formula; symmetry; system; method; energy in RPBE above the mixture of its competing phases [meV per atom]
CaCoSc2SbI4; R3m; compare: mixture; RPBE against the same mixture relaxed again; -7
Cu3Hf8Y2Ca3SrTe6; I4/mmm, No. 139; compare: mixture; RPBE against the same mixture relaxed again; 39
Mo4TaHf3C8; P63/mmc, No. 194; compare: mixture; RPBE against the same mixture relaxed again; 34
NiP; Pbca, No. 61; compare: mixture; RPBE against the same mixture relaxed again; 16
Co11Ga; P-3m1; compare: mixture; RPBE against the same mixture relaxed again; 23
Be4Pd3Ni; P4/mmm, No. 123; compare: mixture; RPBE against the same mixture relaxed again; 11